Computed values

GGA-PBEsol predicts that AlVTi2C2 (space group P3m1) has a density of states within about 0.4 eV of the Fermi energy of 0.369 states/eV per atom, a G_Hill of 138.7 GPa, a Young's modulus E in the Hill approximation of 330.1 GPa, an elastic constant C11 of 369.4 GPa, an elastic constant C12 of 79.64 GPa and an elastic constant C13 of 95.75 GPa.